At the r2SCAN meta-GGA level, CdPt4PaTh4 (space group P4/m) shows a V/N of 24.6 A^3/atom.

At the r2SCAN+rVV10 level, BiAsS3 (space group P2_1/c) shows a ΔH_f of -0.30 eV atom⁻¹.

According to r2SCAN meta-GGA, the (01-15) facet of LaLi6As3 (space group R3m) has a specific surface energy of 0.70 J m⁻².

At the r2SCAN+rVV10 level, Ti2CO2 (space group Cmmm) shows a ρ_calc of 4.62 g/cm3, an E_compound − E_competing phases of 63 meV/atom, a cohesive energy of 7.04 eV atom⁻¹ and an electronic density of states at the Fermi level N(E_F) of 0.17 per eV per atom.

At the r2SCAN meta-GGA level, Nb4Si3 (space group P2_1/c) shows a net magnetization of 0.00 μ_B/atom.

At the r2SCAN meta-GGA level, Be3CoO (space group P-4m2) shows a net magnetization of 0.00 μ_B/atom.

At the r2SCAN+U level, Li3Fe2O5 (space group P-1) shows an elastic shear modulus of 87 GPa and an E of 210 GPa.

At the r2SCAN meta-GGA level, Mo5N4 (space group P2_1/c) (no spin) shows a ρ_calc of 9.20 g/cm3, a cohesive energy of 5.73 eV atom⁻¹ and an electronic density of states at the Fermi level N(E_F) of 0.325 per eV per atom.